DFT results

thermal ALD of RhAl on Al/Rh-terminated RhAl(110) from RhCl3, then AlCl3, then H2, doses: 10 Pa for 2 s then 100 Pa for 10 s then 100 Pa for 10 s, with 5 s purges by a mean-field microkinetic model on rev-vdW-DF2 (worse than guessing on published processes) (remark: this model missed its lab check; growth from the precursor alone may be false; saturation is unsure, as dense layers rebuild the surface; unlimited, CVD-like growth from an endless supply of gas, off the film's composition; growth may be false, as a reactant would probably just condense) -> net Al growth per cycle at 200 °C 0.062 atoms/nm², net Rh growth per cycle at 200 °C 2.5 atoms/nm², net Al growth per cycle at 300 °C 0.16 atoms/nm², net Rh growth per cycle at 300 °C 150 atoms/nm², net Al growth per cycle at 400 °C 0.00 atoms/nm², net Rh growth per cycle at 400 °C 5000 atoms/nm²
CoAl-on-CoAl(110) thermal ALD (Al/Co-terminated starting surface, Co₂(CO)₈ pulse, then AlCl₃ pulse, then H₂ pulse), doses: 10 Pa for 2 s then 100 Pa for 10 s then 100 Pa for 10 s, with 5 s purges by a mean-field microkinetic model on RPBE//rev-vdW-DF2 (worse than guessing on published processes) (remark: this model missed its lab check; growth from the precursor alone may be false; the model has no sink for the precursor's carbon, so any that stays limits growth; unlimited, CVD-like growth from an endless supply of gas, off the film's composition, with solid C favoured) -> net Al growth per cycle at 400 °C 0.011 atoms/nm², net Co growth per cycle at 400 °C 160000 atoms/nm²
thermal ALD growth of IrAl (Ir(CH₂CHCH₂)(CO)₃ → Al(N(CH₃)₂)3 → H₂) on IrAl(110) with mixed Al/Ir termination, doses: 10 Pa for 2 s then 100 Pa for 10 s then 100 Pa for 10 s, with 5 s purges by a mean-field microkinetic model on rev-vdW-DF2 (worse than guessing on published processes) (remark: this model missed its lab check; growth from the precursor alone may be false; the model has no sink for the precursor's carbon, so any that stays limits growth; self-limited growth, with solid C favoured) -> net Al growth per cycle at 200 °C 1.5 atoms/nm², net Ir growth per cycle at 200 °C 1.5 atoms/nm²
AB-type thermal ALD of NiAl on the Al/Ni-terminated (110) face of NiAl (A = CpNi(allyl), B = Al(CH₃)₃), doses: 10 Pa for 2 s then 100 Pa for 10 s, with 5 s purges by a mean-field microkinetic model on optB88-vdW//rev-vdW-DF2 (worse than guessing on published processes) (remark: this model missed its lab check; the model has no sink for the precursor's carbon, so any that stays limits growth; no growth of NiAl, with solid C favoured; that may be false, as this functional puts deposition too far uphill) -> net Al growth per cycle at 100 °C 0.00 atoms/nm², net Ni growth per cycle at 100 °C 0.00 atoms/nm²
thermal ALD of CuAl2 on Al-terminated θ-CuAl2(001) from [CuCl]3, then Al(N(CH3)2)3, then H2, doses: 10 Pa for 2 s then 100 Pa for 10 s then 100 Pa for 10 s, with 5 s purges by a mean-field microkinetic model on optB88-vdW//rev-vdW-DF2 (worse than guessing on published processes) (remark: this model missed its lab check; growth from the precursor alone may be false; saturation is unsure, as dense layers rebuild the surface; self-limited growth, off the film's composition, with solid C favoured; the amount may depend on the film's assumed reach) -> net Al growth per cycle at 300 °C 6.3 atoms/nm², net Cu growth per cycle at 300 °C 15 atoms/nm², net Al growth per cycle at 400 °C 4.3 atoms/nm², net Cu growth per cycle at 400 °C 12 atoms/nm²
thermal ALD of TiAl on Al-terminated γ-TiAl(110) from Ti(N(CH3)2)2Cl2, then AlH(CH3)2, doses: 10 Pa for 2 s then 100 Pa for 10 s, with 5 s purges by a mean-field microkinetic model on r²SCAN+rVV10//rev-vdW-DF2 (worse than guessing on published processes) (remark: this model missed its lab check; growth from the precursor alone may be false; the model has no sink for the precursor's carbon, so any that stays limits growth; some by-products' volatility is assumed; saturation is unsure, as dense layers rebuild the surface; the slab's lower magnetic state isn't used; growth, off the film's composition, with solid Al4C3 favoured; the co-reactant alone keeps depositing its own metal) -> net Al growth per cycle at 300 °C 12 atoms/nm², net Ti growth per cycle at 300 °C 1.4 atoms/nm²
thermal ALD of Al3Sc on Al/Sc-terminated Al3Sc(111) from Sc(N(CH3)2)3, then Al(CH3)3, doses: 10 Pa for 2 s then 100 Pa for 10 s, with 5 s purges by a mean-field microkinetic model on optB88-vdW//rev-vdW-DF2 (worse than guessing on published processes) (remark: this model missed its lab check; growth from the precursor alone may be false; the model has no sink for the precursor's carbon, so any that stays limits growth; saturation is unsure, as dense layers rebuild the surface; no growth of Al3Sc, with solid ScN favoured; that may be false, as this functional puts deposition too far uphill) -> net Al growth per cycle at 100 °C 0.00 atoms/nm², net Sc growth per cycle at 100 °C 0.00 atoms/nm²
thermal ALD of Al3Ta on Al-terminated Al3Ta(110) from TaCl5, then AlH(CH3)2, doses: 10 Pa for 2 s then 100 Pa for 10 s, with 5 s purges by a mean-field microkinetic model on RPBE//rev-vdW-DF2 (worse than guessing on published processes) (remark: this model missed its lab check; saturation is unsure, as dense layers rebuild the surface; self-limited growth, off the film's composition, with solid Ta2C favoured) -> net Al growth per cycle at 100 °C 0.22 atoms/nm², net Ta growth per cycle at 100 °C 0.44 atoms/nm²
thermal ALD of RuAl on Al-terminated RuAl(100) from Ru(tmm)(CO)3, then Al(C2H5)3, doses: 10 Pa for 2 s then 100 Pa for 10 s, with 5 s purges, tmm: trimethylenemethane by a mean-field microkinetic model on rev-vdW-DF2 (worse than guessing on published processes) (remark: this model missed its lab check; growth from the precursor alone may be false; the model has no sink for the precursor's carbon, so any that stays limits growth; no growth of RuAl, with solid C favoured; that may be false, as this functional puts deposition too far uphill) -> net Al growth per cycle at 100 °C 0.00 atoms/nm², net Ru growth per cycle at 100 °C 0.00 atoms/nm²
TiCl₄/AlH₃(N(CH₃)₃) thermal ALD process for Al₃Ti on Al-terminated Al₃Ti(110), doses: 10 Pa for 2 s then 100 Pa for 10 s, with 5 s purges by a mean-field microkinetic model on rev-vdW-DF2 (worse than guessing on published processes) (remark: this model missed its lab check; some by-products' volatility is assumed; saturation is unsure, as dense layers rebuild the surface; the cycles deposit an excess of the co-reactant's metal, off the film's composition; the co-reactant alone keeps depositing its own metal; the outcome rests on a by-product's vapour pressure, which is very unsure) -> net Al growth per cycle at 200 °C 1.3e+07 atoms/nm², net Ti growth per cycle at 200 °C 3.0 atoms/nm²